{"compound": "Ca2Co2SnSi", "space_group": "P4mm, tetragonal", "system": "1 + 1 superlattice", "method": "HSEsol", "theoretical bandgap [eV]": 0.00}